First-principles data

compound; symmetry; case; method; remark; log10 of the diffusion coefficient in m²/s at 100 °C; log10 of the diffusion coefficient in m²/s at 400 °C; log10 of the diffusion coefficient in m²/s at 800 °C; activation energy for diffusion from the Arrhenius slope at 400 °C [eV]; log10 of the diffusion pre-exponential factor D0 (m²/s) at 400 °C
AlRu; Pm-3m, No. 221; diffusion of interstitial O; r2SCAN + harmonic transition-state theory; not checked against measurements; -29.9; -19.3; -14.4; 1.75; -6.2